Simulation summary

According to DFT-PBEsol, lutetium-doped wurtzite Ga0.75Sc0.25N (12.5% of cation sites) (zero stress, single Ga30Sc12Lu6N48 SQS, monodomain state) (remark: not checked against measurements) has an elastic tensor component C11 of 256 GPa, an elastic tensor component C12 of 138 GPa, an elastic tensor component C13 of 120 GPa, an elastic tensor component C33 of 186 GPa and an elastic tensor component C44 of 73 GPa.

According to harmonic transition-state theory on rev-vdW-DF2, the reaction HCOOH* → HCO* + OH* on Ru(0001) (remark: this method missed its lab check on barriers) has a log10(k1/s⁻¹), forward step, T = 200 °C of 9.7, a log10(k1/s⁻¹), forward step, T = 300 °C of 10.1, a log10(k1/s⁻¹), forward step, T = 400 °C of 10.4, a log10 of the reverse reaction rate per site in s⁻¹ at unit coverages and 300 °C of 5.6 and a log10 of the fraction of gas-phase collisions with the surface that lead to reaction at 300 °C of -0.1.

According to optB88-vdW//rev-vdW-DF2, an adlayer of MoCp on Si-terminated hexagonal MoSi2(10-11) (1.07 nm² cell) (remark: not checked against measurements; the surface itself rearranges) has an adsorbate formation energy averaged over the layer, 4.7 nm⁻², with chemical potentials set by Mo(s), CH4(g) and H2(g) of 5.15 eV.

According to transition-state theory on rev-vdW-DF2//r2SCAN+rVV10, the reaction RuO4 → RuO3* + O* on bare Cu(111) slab (0.88 nm² periodic slab, gas held at 10 Pa) (remark: this method missed its lab check on sticking probabilities; a higher saddle may lie on the way) has an Arrhenius activation energy of the reaction from the adsorbed state at 250 °C of 0.78 eV, a base-10 logarithm of the unimolecular rate constant from the adsorbed state in s⁻¹ at 250 °C of 5.6, a log10 of the backward rate constant (s⁻¹) at 250 °C of 8.6 and a log10(r_fwd / s⁻¹) per site at 250 °C, reverse reaction neglected of 4.2.

At the LAK ΔSCF on r2SCAN geometries level, an O atom (neighbours Zn at 2.09 Å (which has 4 O), In at 2.11 Å (5 O), In at 2.19 Å (6 O), In at 2.22 Å (5 O); 2.65 Å from the defect) at an O vacancy (charge 0; the missing O was bonded to 2 In and 1 Ga; nearest metals Ga at 1.7 Å, In at 2.0 Å, In at 2.5 Å, Zn at 2.9 Å and In at 3.0 Å) in amorphous InGaZnO4 (cooled at 270 K/ps) (remark: not checked against measurements; a learned potential made the glass) shows an O 1s core-level binding energy shift relative to the O average in the defect-free film of 0.13 eV.

According to HSE06-D3//r2SCAN+rVV10, atomic Br on hydroxylated m-ZrO2(-111) (4.5 bridging OH/nm²) (areal density of adsorbates: 0.75 nm⁻²) (remark: not checked against measurements) has an Ead (negative values indicate attraction to the surface) of -1.15 eV and an adsorption energy with respect to 1/2 Br2(g) of 0.00 eV.

According to DFT-PBEsol, w-ZnO with 2.08% Ti and 2.08% compensating vacancies on the cation sublattice (stress-free, Zn46TiO48 SQS supercell, one configuration) (remark: not checked against measurements) has a √(C33^D/ρ) of 6.19 km/s.

At the DFT-PBEsol level, the Σ9 (111)/(-1-15)[1-10] asymmetric tilt grain boundary in bcc Nb (remark: not checked against measurements; may depend on the cell's size) shows a work of separation (W_sep) of 3.95 J m-2.